crystal  symmetry  system  theory  remark  result
surface-hydroxylated (0001) α-Al2O3 (areal density of bridging OH = 15.3 nm⁻²)  -  Mo atom (in Cl3HMoO; bonded to O and 3 Cl, and to O of the surface) of the adsorbed product of the step O-MoCl4* + H2O → O-MoCl3(OH)* + HCl (earlier: MoCl5 binds at O-H and loses Cl as HCl), surface coverage 0.73 nm⁻²  r²SCAN ΔSCF on r²SCAN+rVV10 geometries  not checked against measurements; the product may have lower forms; less sure, as electrons probably drifted into a level that the hole pulls down; about the mean of a spin-split line; functionals disagree widely; less sure for a transition metal in a compound  core-level Mo 3d5/2 binding-energy shift (relative to Mo bonded to 6 C in gaseous hexacarbonylmolybdenum) 1.16 eV; final-state (screening) part of the Mo 3d5/2 shift (relative to Mo bonded to 6 C in gaseous hexacarbonylmolybdenum) -0.63 eV
gaseous In(tBu)2⁻  -  singlet, anion of: bis(tert-butyl)indium  ωB97X-D3(BJ)  -  center–ligand internuclear distance R(In–C) 2.352 Å; C–In–C angle 102 deg
two-atom system of uncharged Y and Pt in free space  -  most stable electronic state found within the spin-unrestricted approach  scalar-relativistic CCSD(T)  unlike r2SCAN's  net unpaired electron count at an internuclear distance of 0.4 Å 1; net unpaired electron count at an internuclear distance of 0.8 Å 1
fluorite-type CoSi2  Fm-3m  -  rev-vdW-DF2  -  heat of formation at 298 K from harmonic phonons -0.443 eV per atom
gas-phase dissociative electron attachment e⁻ + Ru(MeCp)H → Ru(MeCp) + H⁻  -  -  ωB97M-V//ωB97X-D3(BJ)  not checked against measurements  Eth (thermochemical, 0 K) 2.44 eV
two-atom system of uncharged I and Ta in free space  -  state: lowest found, ratio: interaction energy / unscreened nuclear repulsion energy  scalar-relativistic r²SCAN  not checked against measurements  screening function φ(0.4 Å) 0.0601; screening function φ(0.45 Å) 0.0467; screening function φ(0.5 Å) 0.0370; screening function φ(0.6 Å) 0.0242; screening function φ(0.7 Å) 0.0162; screening function φ(0.8 Å) 0.0109
amorphous indium gallium zinc oxide with an atomic ratio of In:Ga:Zn = 4:1:1  -  In atom (bonded to 5 O at 2.10 to 2.22 Å), sample 4, generated by quenching, no defect introduced  r²SCAN with semicore states  such values missed their lab check, which had only other elements; a learned potential made the glass  nuclear quadrupole interaction constant C_Q(¹¹⁵In) 360 MHz
gas-phase dissociative ionization e⁻ + SiMe3(nPr) → SiMe3 + nPr⁺ (rearranged) + 2 e⁻  -  -  r²SCAN-D4//ωB97X-D3(BJ)  not checked against measurements  Eth (thermochemical, 0 K) 10.69 eV
CH2CHCH2 adspecies on the Al termination of CuAl2(001) (theta phase)  -  -  RPBE//rev-vdW-DF2  the same calculation in rev-vdW-DF2 missed its lab check  formation energy relative to CH4(g) and H2(g) 2.97 eV
OH-terminated amorphous SiO2 (4.1 OH nm⁻²)  -  inhibitor layer of HCOOH (bound by HCOOH + OH* → CHO2* + H2O), 1.45 nm² supercell  r²SCAN+rVV10  this method missed its lab check on layers' densities and losses; one patch of a glass that a learned potential made; the full layer is unfavourable at 200 °C and 100 Pa; the slab has a lower form  reaction energy per newly adsorbed molecule as the surface density rises from 3.4 to 4.1 molecules/nm² 0.44 eV
reaction MeCpH* → (MeCp)* + H* on Pt(111)  -  MeCpH: 1-methylcyclopentadiene  optB88-vdW//rev-vdW-DF2  the same calculation in rev-vdW-DF2 missed its lab check  intrinsic activation energy of the surface step, from the adsorbed reactant 0.71 eV; transition-state energy referenced to the vapor-phase reactant -1.61 eV
indium zinc oxide (amorphous, 1 In per 3 Zn)  -  O atom (bonded to 3 In and 2 Zn; to 2 In and 2 Zn without the defect; 3.72 Å from the defect) at an O vacancy holding one H (charge -1; as H on metal; the missing O was bonded to 3 In and 1 Zn; nearest metals In at 1.7 Å, Zn at 2.0 Å, Zn at 2.2 Å, Zn at 2.7 Å and Zn at 3.0 Å)  r2SCAN  such values missed their lab check; a learned potential made the glass; it may ionize in a larger cell; metals trap two of the electrons, and in HSE06 such forms are almost never as stable as charge +1  nuclear quadrupole coupling constant C_Q of ¹⁷O -1.39 MHz; η (EFG) 0.54
amorphous indium gallium zinc oxide with an atomic ratio of In:Ga:Zn = 5:1:6  -  Zn atom (neighbours O at 1.96, 1.99 and 2.01 Å; H at 1.75 Å; nearest metal Zn at 3.23 Å; 1.75 Å from the defect) at an O vacancy holding one H (charge +1; as H on metal; the missing O was bonded to 1 In, 1 Ga and 2 Zn; nearest metals Zn at 1.9 Å, In at 2.0 Å, Ga at 2.9 Å, Zn at 3.5 Å and Zn at 3.6 Å)  HSE06 on r²SCAN geometries  such values missed their lab check; a learned potential made the glass; includes a lasting rearrangement of the glass  zinc-67 quadrupolar coupling C_Q -21.3 MHz; η (EFG) 0.64
the gas-phase ion-pair formation e⁻ + Zr(MeCp)(OMe) → Zr(OMe)⁺ + MeCp⁻ + e⁻  -  -  PBE0-D3(BJ)//ωB97X-D3(BJ)  not checked against measurements  Eth (thermochemical, 0 K) 8.81 eV
layer of adsorbed CHC on silicon-terminated TaSi2 (10-12)  -  surface cell area 1.53 nm²  r²SCAN+rVV10//rev-vdW-DF2  not checked against measurements; the surface itself rearranges; lies above a mixture of thinner and denser layers in rev-vdW-DF2  average formation energy per adsorbate with respect to CH4 and H2 gases, 7.9 adsorbates/nm² 3.31 eV; average formation energy per adsorbate with respect to CH4 and H2 gases, 9.8 adsorbates/nm² 3.55 eV; average formation energy per adsorbate with respect to CH4 and H2 gases, 10.5 adsorbates/nm² 3.66 eV
SiH2F(GeH3) + H2O reaction yielding SiH2F(OH) + GeH4 in water  -  undissociated species, c = 1 mol/L, pure H2O as implicit solvent only  DLPNO-CCSD(T)/CBS//B3LYP-D4 plus ωB97M-V/SMD solvation  checked against only a few measurements  ΔG at 25 °C -101.0 kJ/mol
adsorbed SiH3CH2CHCH2 on Co/Si-terminated CoSi(100)  -  -  detailed balance with unit sticking on r²SCAN+rVV10//rev-vdW-DF2  the same calculation in rev-vdW-DF2 missed its lab check on binding energies; some starts fell apart, so it may be short-lived; the slab's lower magnetic state isn't used  log10 of the desorption rate constant in s⁻¹ at 200 °C -7.7; log10 of the desorption rate constant in s⁻¹ at 300 °C -3.1; log10 of the desorption rate constant in s⁻¹ at 400 °C 0.1
otherwise H-passivated Si(001)-2×1 surface  -  reaction SnCl4(g) → SnCl3* + Cl* (dissociative adsorption; SnCl3 goes to the Ge atom and Cl to the Si atom) at the two atoms of one dimer (bare Si and bare Ge), 2.36 nm² surface cell  r²SCAN+rVV10  this method missed its lab check on barriers; no saddle was found  barrier height with respect to the start of the path 0.00 eV
HF/GaN(10-10) (9.1 molecules nm⁻² adsorbed on the clean surface)  -  0.99 nm² surface cell  r²SCAN+rVV10  a rebuilt layer, which a real surface needn't reach; from a provisional projection  F-Ga ICOHP (avg.), added F attached to 1 Ga -6.32 eV; ICOBI bond index of the F–Ga bonds, averaged over added F with Ga coordination number 1 0.56
amorphous InGaZnO4 (a-InGaZnO4)  -  O atom (of those within 4 Å) whose 1s level changes most at an O vacancy (charge +2)  LAK on r²SCAN geometries  such values missed their lab check; a learned potential made the glass; some sites include a lasting rearrangement of the glass  64-site mean of the magnitude of C_Q = eQV_zz/h for O-17 3.48 MHz; minimum absolute nuclear quadrupole coupling constant C_Q of oxygen-17 among 64 sites 0.96 MHz; largest absolute ¹⁷O NQCC (C_Q) of 64 oxygen sites 6.54 MHz; standard deviation (1σ) of the magnitude of the ¹⁷O quadrupolar coupling constant C_Q over 64 sites 1.30 MHz; mean absolute nuclear quadrupole coupling constant C_Q of oxygen-17 across the 3 sites bonded to 2 gallium and 2 zinc neighbours 3.09 MHz; mean absolute nuclear quadrupole coupling constant C_Q of oxygen-17 across the 4 sites bonded to 2 indium and 1 gallium neighbours 4.35 MHz
Ta(CH3)3Cl(a) → Ta(CH3)2Cl(a) + CH3(a) at the Al-terminated Al3Ta(110) surface  -  -  harmonic transition-state theory on RPBE//rev-vdW-DF2  -  log10 of the forward rate coefficient in s⁻¹ at 200 °C 8.4; log10 of the forward rate coefficient in s⁻¹ at 300 °C 9.4; log10 of the forward rate coefficient in s⁻¹ at 400 °C 10.1; common logarithm of the rate constant of the back reaction in s⁻¹ per site, at 300 °C and unit coverages 7.7
polar Pca2₁ Hf0.5Zr0.5O2 containing Y on 12.5% of cation sites together with compensating O-site vacancies on 3.12% of O sites  -  no applied stress, one SQS realization with cell contents Hf14Zr14Y4O62  r2SCAN  -  ⟨ε^S⟩, static relative permittivity 24.7; static dielectric tensor component ε11 at fixed strain, with 1 along the long axis a 20.8; ε22^S (static) 24.8; static dielectric tensor component ε33 at fixed strain, with 3 along the polar axis c 28.6
the aqueous reaction H2O2 + In(OH)2(AsH2)(H2O) → H2O + In(OH)2(OAsH2)(H2O)  -  undissociated molecules at 1 mol/L in pure water, no explicit solvent  LC-ωPBE-D3(BJ)/SMD//B3LYP-D4  checked against only a few measurements  ΔG at 25 °C -268.7 kJ/mol
clean copper (111) surface  -  reaction HfCl4 → HfCl3* + Cl* at a full inhibitor layer of pyridine (bound by pyridine → C5H4N* + ½ H2; 4.7 per nm²), less one molecule per cell,, 1.48 nm² supercell  optB88-vdW//r²SCAN+rVV10  not checked against measurements; the inhibitors move aside, over an unknown barrier  reaction energy to the adsorbed products, relative to the separated reactants -0.57 eV
diamond cubic Si  Fd-3m  Rh on Si's site, net spin 1 μB at charge 0 and 0 μB at charge -1  HISS  such barriers missed their lab check, and real ones can be far lower  Marcus-theory energy barrier to electron capture, initial charge 0 0.03 eV; hole capture barrier from Marcus theory (initial charge state -1) 0.94 eV
SnO2 in the anatase structure  -  stress-free, space group I41/amd, the ideal anatase cell's axes a ≤ b, single domain at 0 K and fixed strain  r²SCAN+rVV10 with PBEsol's Born charges and ε∞  this method missed its lab check  static dielectric constant along a 9.57; static dielectric tensor component εbb 9.57; static permittivity parallel to the c axis 8.39
two-atom system of uncharged P and Ta in free space  -  lowest-energy state found, classical scattering from the repulsive branch, as a function of c.m. collision energy  scalar-relativistic MP2  not checked against measurements; less sure, as one determinant describes the pair poorly  momentum-transfer cross section at 100 eV 3.97 Å²; momentum-transfer cross section at 300 eV 2.45 Å²; momentum-transfer cross section at 1000 eV 1.28 Å²
dissociation of adsorbed HCOOH to adsorbed HCO and OH on the Mo(110) surface with CH2CHCH2 preadsorbed at a coverage of 2.7 nm⁻²  -  surface cell area 1.12 nm²  harmonic transition-state theory on RPBE//rev-vdW-DF2  may be too fast, as any rise to the separated fragments isn't counted  common logarithm of the rate constant of the back reaction in s⁻¹ per site, at 300 °C and unit coverages -3.0
amorphous In-Ga-Zn oxide (In:Ga:Zn = 1:2:1)  -  O atom (bonded to 2 Ga and 1 Zn; 4.00 Å from the defect) at an O vacancy (charge 0; the missing O was bonded to 3 Ga; nearest metals Ga at 1.6 Å, Ga at 1.8 Å, Ga at 2.4 Å, Zn at 2.7 Å and Ga at 3.5 Å)  HSE06 on r²SCAN geometries  such values missed their lab check; a learned potential made the glass  nuclear quadrupole coupling constant C_Q of ¹⁷O 4.89 MHz
gas-phase dissociative ionization e⁻ + 2-C5F8 → C2F5⁺ + CF3CC + 2 e⁻  -  parent molecule: octafluoro-2-pentyne  r²SCAN-D4//ωB97X-D3(BJ)  -  Eth (thermochemical, 0 K) 14.28 eV
gas-phase dissociative electron attachment e⁻ + Sn(OH)(OiPr) → Sn(OH) + OiPr⁻  -  -  PBE0-D3(BJ)//ωB97X-D3(BJ)  not checked against measurements  Eth (thermochemical, 0 K) 1.81 eV
bare Mo(110) versus β-Si3N4(0001) with 6.0 OH and 6.0 NH per nm²  -  initial uptake of MoCl5 with no inhibitor, precursor at 10 Pa  transition-state theory on r²SCAN+rVV10 (no better than guessing on published processes)  this method missed its lab check on sticking probabilities; first steps on ideal surfaces, not a film's selectivity; the slab has a lower form; this approach missed its lab check on selectivity; uptake on Mo(110) may be too high; uptake on hydroxylated Si3N4 may be too high  lg of the uptake rate on Mo(110) relative to that on hydroxylated Si3N4, at 400 °C 4.8; lg of the uptake rate on Mo(110) relative to that on hydroxylated Si3N4, at 550 °C 4.7